a-InGaZnO₄ (cooling rate 270 K/ps), O atom (neighbours Ga at 1.82 Å (which has 4 O), In at 2.03 Å (4 O), Zn at 2.18 Å (3 O); 1.95 Å from the defect) at an O vacancy holding one H (charge 0; as H on metal; the missing O was bonded to 1 In, 1 Ga and 1 Zn; nearest metals Zn at 1.4 Å, Ga at 2.0 Å, In at 3.0 Å, In at 3.2 Å and Ga at 3.3 Å) by r²SCAN (remark: not checked against measurements; a learned potential made the glass; it may ionize in a larger cell; this form is never the stable one in HSE06) -> isotropic ¹⁷O hyperfine coupling -49.7 MHz, principal ¹⁷O hyperfine value (smallest in size) -31.2 MHz, principal ¹⁷O hyperfine value (middle in size) -31.7 MHz, principal ¹⁷O hyperfine value (largest in size) -86.3 MHz